Computed values

## Pd2P3S (space group Pbcn)
r2SCAN+rVV10 results
mean atomic volume: 17.4 Å³ per atom

## Bi2GeO5 (space group Cmc21)
r2SCAN results
ΔHf: -1.53 eV atom⁻¹